{"compound": "CH3N(CH2)CHO* fragmentation step giving CH3NCHO* + CH2* on an Cu(111) slab", "method": "rev-vdW-DF2", "d(C–N) at the transition state for the bond being cleaved [Å]": 2.04, "modulus of the imaginary harmonic frequency of the transition structure on a rigid slab [cm^-1]": 358, "q_Bader(ads) at the TS [e]": -0.66, "zero-point energy correction to the forward activation energy [eV]": -0.13}